Simulation summary

compound	functional	remark	result
hexagonal SrIn₂P₂(0001) grown on trigonal La₂O₃(0001)	r2SCAN+rVV10	-	work of separation 0.756 J/m²; shortest distance across 3.24 Å; interface dipole 0.425 eV
Fm-3m SrO(100) on I-42m Zr3GeO8(001)	r2SCAN+rVV10	-	work of separation 1.40 J/m²; shortest distance across 2.17 Å; interface dipole -2.94 eV
monoclinic MoTe₂(001) grown on trigonal BaMg₂Sb₂(101̄1)	r2SCAN+rVV10	this method failed a lab check: work of separation	work of separation 0.388 J/m²
cubic CdS(110) grown on cubic BAs(110)	r2SCAN+rVV10	-	work of separation 0.849 J/m²; shortest distance across 1.92 Å; interface dipole -0.502 eV
fcc Cu(110) grown on hexagonal NdGa₂(101̄1), fit 3	r2SCAN+rVV10	-	work of separation 2.46 J/m²; shortest distance across 2.33 Å; contact potential 0.604 eV
cubic KZnF₃(110) grown on cubic Ba₂MgWO₆(110), fit 2	r2SCAN+rVV10	-	work of separation 2.22 J/m²; shortest distance across 2.01 Å; interface dipole 0.518 eV
α-Ti₃AlC₂(0001) grown on orthorhombic ZnSiN₂(010)	r2SCAN+rVV10	this method failed a lab check: work of separation	work of separation 3.78 J/m²
face-centered cubic Pt(111) grown on tetragonal SnO₂(101)	r2SCAN+rVV10	this method failed a lab check: work of separation	work of separation 2.29 J/m²
P-1 Bi4O7(010) on P63mc CdSe(11-20)	r2SCAN+rVV10	-	work of separation 0.710 J/m²; shortest distance across 2.27 Å; interface dipole -2.30 eV
hexagonal MoSe₂(0001) grown on chalcopyrite CuBS₂(110)	r2SCAN+rVV10	-	work of separation 0.280 J/m²; shortest distance across 3.31 Å; interface dipole 0.0830 eV
tetragonal PbTiO₃(100) grown on orthorhombic Sr₃Sn₂O₇(100)	r2SCAN+rVV10	-	work of separation 2.93 J/m²; shortest distance across 1.91 Å; interface dipole 1.88 eV
Im-3m Nb(100) on Fm-3m CaO(100)	r2SCAN+rVV10	this method failed a lab check: work of separation	work of separation 2.30 J/m²